Formula	System	Theory	Remark	Minimum bond length from adsorbed-species silicon to surface molybdenum [Å]	Minimum bond length from adsorbed-species hydrogen to surface molybdenum [Å]	r_max(Si–H), adsorbate-internal bonds [Å]	Internal Si-Si bond length of the adsorbate [Å]
SiH3SiH2 on O/Mo(110) at an O precoverage of 10.7 atoms/nm²	1.12 nm² surface supercell	rev-vdW-DF2	the layer rearranges into a higher form than its reference, and a lower one may exist; an adsorbed state may be short-lived; the layer has a lower arrangement that the search missed	2.53	1.90	1.61	2.61